Q: What does DFT (r2SCAN) give for Pd8AlSb2 (space group C2/m)?
A: The interband ε2 (3 eV) is 9.4 and the interband ε2 (5 eV) is 6.3.